Computed values

Within PET-OMAD-S+D3(BJ) (machine-learned potential), a neutral H interstitial defect in InGaAl2Se6 in R3 (30-atom cell, from the pure elements) is found to have a formation energy of 0.56 eV.

Within DFT (PBE), the (010) surface of LiZrNbCu in Pmm2 (10.9 Å film) is found to have a density of states N(E) averaged over approximately EF ± 0.2 eV of 0.930 states/eV per atom.

CoPd2Ni in Pmm2 was studied in SevenNet-l3i5 (machine-learned potential), where its V/N equals 13.3 Å³ per atom.

Within PET-OMat-S+D3(BJ) (machine-learned potential), Hg4TeSe3 in P-43m is found to have a bulk modulus B of 43 GPa.